Simulation summary

| Crystal | Functional | Remark | Result |
|---|---|---|---|
| GaP0.9375Sb0.0625/In0.0625Al0.9375P on GaAs0.3125P0.6875(001) | HSE06 with spin–orbit coupling | - | electron barrier from the first layer into the second -0.477 eV; hole barrier from the first layer into the second 0.770 eV; computed first layer's gap 1.915 eV; computed second layer's gap 2.208 eV |
| film of AlB2-type yttrium disilicide (10-10) on InGaP2(001) [zincblende (100)] | r²SCAN+rVV10 | this method failed a lab check: work of separation | work of separation 1.68 J/m² |
| amorphous SiO2 on monolayer MoTe2 | DFT (r2SCAN) | a learned potential made the glass; this method failed its lab check | insulator density 2.308 g/cm³; insulator's optical permittivity 2.179 |
| tungsten on top of gallium antimonide (110) | DFT (r2SCAN) | - | interface energy 1.66 J/m² |
| film of neodymium hexaboride (111) on molybdenum mononitride (11-20) | r²SCAN+rVV10 | - | work of separation 2.77 J/m²; shortest distance across 1.52 Å; contact potential 0.06 eV |
| Be0.5Ta0.5O1.5N0.17 on top of gallium nitride | r²SCAN with hybrid band edges | a learned potential made the glass | hole barrier 0.758 eV |
| F-43m ScPdSb(110) on Fm-3m CaF2(110) | r²SCAN+rVV10 with HSE06 band edges | - | valence offset (film less substrate) 7.41 eV; conduction offset (film less substrate) -1.68 eV |
| Rh3Zn electrode on zirconia | r²SCAN with HSE06 band edges | a learned potential made the glass; doubtful | hole barrier 3.395 eV |
| interface of In0.375Al0.625As0.375P0.625 with gallium arsenide grown on AlAs(001) | HSE06 with spin–orbit coupling | - | electron barrier from the first layer into the second -0.193 eV; hole barrier from the first layer into the second -0.590 eV; computed first layer's gap 2.054 eV; computed second layer's gap 1.271 eV |
| lead on top of indium arsenide (100) | DFT (r2SCAN) | - | interface energy 0.46 J/m² |
| P21/c Pt5Se4(001) on Fm-3m CoSi2(110) | r²SCAN+rVV10 | - | work of separation 2.14 J/m²; shortest distance across 2.34 Å; contact potential 0.28 eV |
| film of holmium arsenide (100) on indium phosphide (100) | r²SCAN+rVV10 | this method failed a lab check: work of separation | work of separation 1.28 J/m² |
| titanium nitride (100) deposited on zinc tungstate (010) | r²SCAN+rVV10 with HSE06 band edges | this method failed a lab check: a barrier's change between two metals on one substrate | electron barrier 0.20 eV; hole barrier 4.14 eV |
| largely disordered Zr3Os on amorphous Al2O3 with 4.5 O/nm² between them | r²SCAN with HSE06 band edges | a learned potential made the glass; doubtful | hole barrier 4.879 eV |
| largely disordered thallium electrode on hafnium oxide | DFT (r2SCAN) | a learned potential made the glass | work function of the parted electrode 3.557 eV; unrelaxed work of separation 0.249 J/m² |
| nickel antimonide on top of cadmium telluride (001) | DFT (r2SCAN) | - | interface energy 0.71 J/m² |